DFT results

With DFT-r2SCAN, we obtain for orthorhombic KSb(NO3)F3 (Pbca, no. 61) a modulus of the antimony nuclear quadrupole coupling e²Qq/h of 456 MHz, a position of the highest-frequency peak in the antimony NQR spectrum of 137 MHz, a Vzz at the N nucleus of 0.66 ×10²¹ V/m², an EFG asymmetry parameter η at the N site of 0.48, a modulus of the nitrogen nuclear quadrupole coupling e²Qq/h of 0.327 MHz and a position of the highest-frequency peak in the nitrogen NQR spectrum of 0.284 MHz.

With DFT-r2SCAN, we obtain for tetragonal LaNi2GaAs (P4/nmm, no. 129) a modulus of the gallium nuclear quadrupole coupling e²Qq/h of 10.9 MHz, a position of the highest-frequency peak in the gallium NQR spectrum of 5.46 MHz, a Vzz at the As nucleus of 3.23 ×10²¹ V/m², an EFG asymmetry parameter η at the As site of 0.00, a modulus of the arsenic nuclear quadrupole coupling e²Qq/h of 24.3 MHz and a position of the highest-frequency peak in the arsenic NQR spectrum of 12.1 MHz.

With DFT-r2SCAN, we obtain for triclinic BaIn(BF4)F2 (P1, no. 1) a modulus of the indium nuclear quadrupole coupling e²Qq/h of 270 MHz, a position of the highest-frequency peak in the indium NQR spectrum of 42.7 MHz, a Vzz at the B nucleus of -0.23 ×10²¹ V/m², an EFG asymmetry parameter η at the B site of 0.46, a modulus of the boron nuclear quadrupole coupling e²Qq/h of 0.223 MHz and a position of the highest-frequency peak in the boron NQR spectrum of 0.116 MHz.

Calculations on hexagonal NbS2 (P-6m2, no. 187) with r2SCAN+rVV10 yield a modulus of the sulfur nuclear quadrupole coupling e²Qq/h of 6.49 MHz and a position of the highest-frequency peak in the sulfur NQR spectrum of 3.25 MHz.

With r2SCAN+rVV10, we obtain for tetragonal ReOF3 (P4_2/mnm, no. 136) a modulus of the oxygen nuclear quadrupole coupling e²Qq/h of 1.18 MHz and a position of the highest-frequency peak in the oxygen NQR spectrum of 0.349 MHz.

With DFT-r2SCAN, we obtain for trigonal Ni2Al2Si (P-3m1, no. 164) a modulus of the aluminum nuclear quadrupole coupling e²Qq/h of 6.02 MHz, a position of the highest-frequency peak in the aluminum NQR spectrum of 1.80 MHz, a Vzz at the Si nucleus of 5.04 ×10²¹ V/m² and an EFG asymmetry parameter η at the Si site of 0.00.

With DFT-r2SCAN, we obtain for orthorhombic CaZnZr2N4 (Cmcm, no. 63) a modulus of the zinc nuclear quadrupole coupling e²Qq/h of 4.75 MHz, a position of the highest-frequency peak in the zinc NQR spectrum of 1.32 MHz, a Vzz at the Zr nucleus of 3.20 ×10²¹ V/m², an EFG asymmetry parameter η at the Zr site of 0.08, a modulus of the zirconium nuclear quadrupole coupling e²Qq/h of 13.6 MHz and a position of the highest-frequency peak in the zirconium NQR spectrum of 4.08 MHz.

Calculations on Ti2Ir2Cu2GaAl (P-4m2) with DFT-r2SCAN yield a modulus of the gallium nuclear quadrupole coupling e²Qq/h of 1.11 MHz, a position of the highest-frequency peak in the gallium NQR spectrum of 0.557 MHz and a Vzz at the Al nucleus of 0.01 ×10²¹ V/m².

Calculations on monoclinic Ba2Cu2ThTe5 (C2/m, no. 12) with r2SCAN+rVV10 yield a modulus of the copper nuclear quadrupole coupling e²Qq/h of 5.44 MHz, a position of the highest-frequency peak in the copper NQR spectrum of 2.79 MHz, a Vzz at the Th nucleus of -14.6 ×10²¹ V/m², an EFG asymmetry parameter η at the Th site of 0.49, a modulus of the thorium nuclear quadrupole coupling e²Qq/h of 1097 MHz and a position of the highest-frequency peak in the thorium NQR spectrum of 316 MHz.

With DFT-r2SCAN, we obtain for tetragonal Fe2RhCu (I4/mmm, no. 139) a modulus of the copper nuclear quadrupole coupling e²Qq/h of 13.2 MHz and a position of the highest-frequency peak in the copper NQR spectrum of 6.62 MHz.

With r2SCAN+rVV10, we obtain for La6Ge2AsSe3 (C2/m) a modulus of the arsenic nuclear quadrupole coupling e²Qq/h of 12.4 MHz and a position of the highest-frequency peak in the arsenic NQR spectrum of 6.53 MHz.

With r2SCAN+U, we obtain for triclinic CaZnV2O6 (P-1, no. 2) a modulus of the zinc nuclear quadrupole coupling e²Qq/h of 11.3 MHz and a position of the highest-frequency peak in the zinc NQR spectrum of 3.06 MHz.